First-principles data

amorphous InGaZnO4 of low density (4.75 g/cm³), In atom (bonded to 6 O; to 5 O without the defect; 2.83 Å from the defect) at interstitial H (charge -1; as a hydroxyl; nearest metals In at 2.7 Å, In at 2.8 Å, In at 2.8 Å, Ga at 2.8 Å and Ga at 2.9 Å) | DFT-r2SCAN (remark: not checked against measurements; a learned potential made the glass; it may ionize in a larger cell; metals trap two of the electrons, and in HSE06 such forms are almost never as stable as charge +1; includes a lasting rearrangement of the glass; without the cell's charged background, about 0.2 eV higher per unit of positive charge; with the core hole its sign may differ) | In 1s BE shift (initial state only) vs. mean In BE of the defect-free film 0.60 eV | initial-state indium 1s core-electron binding energy minus that of the same atom without the defect 0.45 eV